Simulation summary

According to TASK on r2SCAN+rVV10 geometries, a shorted capacitor of wurtzite Al0.67Sc0.33N (0001) between Ti-ended TiN(111) electrodes (8 cation planes thick, ordered alloy with zigzag chains of the rarer cation, rock-salt TiN strained to fit the film, abrupt single-domain model, with Ta in place of the metal of the electrode's first plane at its top interface, at the top electrode) (remark: the same calculation in r2SCAN+rVV10 missed its lab check; the electrode is strained by up to 5.6%; an electrode reconstructed; includes any change in the interface's bonding) has a change in the electron barrier on polarization switching (pointing away from the electrode minus toward it) of -0.87 eV.

At the spin-polarized r2SCAN+rVV10 on geometries relaxed without spin level, the Pt(111)/wz-Al₀.₆₇Sc₀.₃₃N(0001)/Pt(111) heterostructure under short-circuit conditions (8 cation planes thick, ordered alloy with zigzag chains of the rarer cation, fcc Pt strained to fit the film, abrupt single-domain model, with Mo in place of the metal of the electrode's first plane at its top interface, at the top electrode) (remark: the same calculation in r2SCAN+rVV10 missed its lab check; an electrode reconstructed; includes any change in the interface's bonding) shows a change in the electron barrier on polarization switching (pointing away from the electrode minus toward it) of -0.70 eV.

According to PBEsol on r2SCAN+rVV10 geometries, an orthorhombic (Pca2_1) ZrO₂(001) ferroelectric capacitor with Ti-terminated TiN(111) electrodes at zero bias (8 cation planes thick, rock-salt TiN strained to fit the film, abrupt single-domain model, polarization counted from cubic fluorite, with 1/2 H added for each outermost cation at its top interface, at the top electrode) (remark: the same calculation in r2SCAN+rVV10 missed its lab check; a band edge is near the Fermi level in r2SCAN+rVV10, so carriers may spill into the film; electrons in the film probably pin an interface's barrier; includes any change in the interface's bonding) has a change in the electron barrier on polarization switching (pointing away from the electrode minus toward it) of 0.09 eV.

At the PBEsol with a finer k-mesh on r2SCAN+rVV10 geometries level, a shorted capacitor of polar (Pca21) Hf0.5Zr0.5O2 (001) on Ti-ended TiN(111) and under Pd(111) (8 cation planes thick, ordered alloy, rock-salt TiN and fcc Pd strained to fit the film, abrupt single-domain model, polarization counted from cubic fluorite, at the bottom electrode) (remark: the same calculation in r2SCAN+rVV10 missed its lab check; the top electrode is strained by up to 5.4%; includes any change in the interface's bonding) shows a change in the electron barrier on polarization switching (pointing away from the electrode minus toward it) of 0.69 eV.

According to PBEsol with a finer k-mesh on r2SCAN+rVV10 geometries, an orthorhombic (Pca2_1) Hf₀.₅Zr₀.₅O₂(001) ferroelectric capacitor with N-terminated NbN(111) electrodes at zero bias (single-domain ordered-alloy slab with 8 cation planes, rock-salt-structured NbN strained to match it, abrupt contacts, P = 0 for cubic fluorite) (remark: the same calculation in r2SCAN+rVV10 missed its lab check; an electrode reconstructed; includes any change in the interface's bonding) has a change in the electron barrier on polarization switching (pointing away from the electrode minus toward it) of -1.65 eV.

According to LDA on r2SCAN+rVV10 geometries, a zero-bias MIM junction of FE Hf₀.₅Zr₀.₅O₂(001) (Pca2_1) with W(110) on both sides (8 cation planes thick, ordered alloy, bcc W strained to fit the film, abrupt single-domain model, polarization counted from cubic fluorite, with 1/2 O removed and 1/2 N added for each outermost cation at its top interface, at the top electrode) (remark: the same calculation in r2SCAN+rVV10 missed its lab check; includes any change in the interface's bonding) has a change in the electron barrier on polarization switching (pointing away from the electrode minus toward it) of 0.28 eV.

At the RPBE on r2SCAN+rVV10 geometries level, a wurtzite ZnO(0001) film sandwiched between N-terminated TiN(111) electrodes under short-circuit conditions (B1-phase TiN strained in plane to the film's lattice parameters, 8 cation layers in the film, monodomain) (remark: the same calculation in r2SCAN+rVV10 missed its lab check; an electrode reconstructed; an interface reacted; a band edge may be pinned at the Fermi level; includes any change in the interface's bonding) shows a change in the electron barrier on polarization switching (pointing away from the electrode minus toward it) of 0.31 eV.

At the PBEsol on r2SCAN+rVV10 geometries level, a shorted capacitor of polar (Pca21) Hf0.5Zr0.5O2 (001) between Mo(110) electrodes (8 cation planes thick, ordered alloy, bcc Mo strained to fit the film, abrupt single-domain model, polarization counted from cubic fluorite, with 1/2 H added for each outermost cation at its top interface, at the top electrode) (remark: the same calculation in r2SCAN+rVV10 missed its lab check; includes any change in the interface's bonding) shows a change in the electron barrier on polarization switching (pointing away from the electrode minus toward it) of -0.40 eV.

According to spin-polarized r2SCAN+rVV10 on geometries relaxed without spin, an orthorhombic (Pca2_1) Hf₀.₅Zr₀.₅O₂(001) ferroelectric capacitor with Ti-terminated TiN(111) electrodes at zero bias (8 cation planes thick, ordered alloy, rock-salt TiN strained to fit the film, abrupt single-domain model, polarization counted from cubic fluorite, with 1/6 O removed for each outermost cation at its top interface, at the top electrode) (remark: the same calculation in r2SCAN+rVV10 missed its lab check; a band edge is near the Fermi level in r2SCAN+rVV10, so carriers may spill into the film; electrons in the film probably pin an interface's barrier; includes any change in the interface's bonding) has a change in the electron barrier on polarization switching (pointing away from the electrode minus toward it) of 0.54 eV.

At the RPBE on r2SCAN+rVV10 geometries level, a shorted capacitor of wurtzite AlN (0001) between Ru(0001) electrodes (8 cation planes thick, hcp Ru strained to fit the film, abrupt single-domain model, with 1 N added for each outermost cation at its top interface, at the top electrode) (remark: the same calculation in r2SCAN+rVV10 missed its lab check; includes any change in the interface's bonding) shows a change in the electron barrier on polarization switching (pointing away from the electrode minus toward it) of 0.06 eV.

According to r2SCAN+rVV10, a zero-bias MIM junction of FE HfO₂(111) (Pca2_1) with Co(0001) on both sides (single-domain film of 6 cation planes, atomically sharp contacts to hcp cobalt strained to match it, polarization with respect to the cubic fluorite phase) (remark: this method missed its lab check; an electrode reconstructed; includes any change in the interface's bonding) has a change in the electron barrier on polarization switching (pointing away from the electrode minus toward it) of -0.13 eV and an effective screening length of -0.017 Å.

According to RPBE on r2SCAN+rVV10 geometries, a shorted MFM stack of RuAl(110)/o-Hf₀.₅Zr₀.₅O₂(001) (Pca21)/RuAl(110) (8 cation planes thick, ordered alloy, CsCl-type RuAl strained to fit the film, abrupt single-domain model, polarization counted from cubic fluorite, with 1/2 H added for each outermost cation at its top interface, at the top electrode) (remark: the same calculation in r2SCAN+rVV10 missed its lab check; includes any change in the interface's bonding) has a change in the electron barrier on polarization switching (pointing away from the electrode minus toward it) of -0.42 eV.

According to PBEsol with a finer k-mesh on r2SCAN+rVV10 geometries, an orthorhombic (Pca2_1) Hf₀.₅Zr₀.₅O₂(001) ferroelectric capacitor with Ta-terminated TaN(111) electrodes at zero bias (single-domain ordered-alloy slab with 10 cation planes, rock-salt-structured TaN strained to match it, abrupt contacts, P = 0 for cubic fluorite) (remark: the same calculation in r2SCAN+rVV10 missed its lab check; an electrode reconstructed; includes any change in the interface's bonding) has a change in the electron barrier on polarization switching (pointing away from the electrode minus toward it) of -0.73 eV.

At the r2SCAN+rVV10 level, an orthorhombic (Pca2_1) Hf₀.₅Zr₀.₅O₂(001) ferroelectric capacitor with Zr-terminated ZrB₂(0001) electrodes at zero bias (8-cation-plane slab with ordered cations, ZrB₂ in the AlB₂ structure epitaxially strained to the slab, atomically abrupt contacts, no domain walls, zero of polarization at cubic fluorite) (remark: this method missed its lab check; includes any change in the interface's bonding) shows a change in the electron barrier on polarization switching (pointing away from the electrode minus toward it) of 0.71 eV and an effective screening length of 0.067 Å.

At the PBEsol with a finer k-mesh on r2SCAN+rVV10 geometries level, an orthorhombic (Pca2_1) Hf₀.₅Zr₀.₅O₂(001) ferroelectric capacitor with Ti-terminated TiB₂(0001) electrodes at zero bias (8-cation-plane slab with ordered cations, TiB₂ in the AlB₂ structure epitaxially strained to the slab, atomically abrupt contacts, no domain walls, zero of polarization at cubic fluorite) (remark: the same calculation in r2SCAN+rVV10 missed its lab check; a band edge is near the Fermi level in r2SCAN+rVV10, so carriers may spill into the film; electrons in the film probably pin an interface's barrier; includes any change in the interface's bonding) shows a change in the electron barrier on polarization switching (pointing away from the electrode minus toward it) of 0.58 eV.